Computed values

Q: What does r²SCAN, quasi-harmonic to first order give for AsMn4Sb3 in P-6m2?
A: The mean linear thermal expansion coefficient at 300 K from r2SCAN is 19.7 10⁻⁶/K, the r2SCAN Grüneisen parameter γ at 300 K is 1.59 and the r2SCAN thermal pressure coefficient at 300 K is 3.08 MPa/K.